DFT results

Cu6Zn (space group R-3), (10-11) surface, 12.7 Å film
functional: r2SCAN+D3(BJ)
surface formation energy: 2.4 J/m2

Cd4Zn3Te7 (space group Imm2), neutral Zn vacancy (site 3 of 3), 28-atom cell, from the pure elements
functional: r2SCAN
energy of formation: 2.7 eV

NiVO4 (space group No. 12), (001)-oriented surface, film 18.0 angstroms in thickness
functional: r2SCAN+rVV10
net spin moment: 0.2 Bohr magnetons per atom

Cs7KCd4Pb4 (space group No. 8), middle pair
functional: BEEF-vdW
remark: doubtful: it includes the strain energy of another functional's geometry
binding energy E_b of the defect pair (negative for attraction): -0.017 eV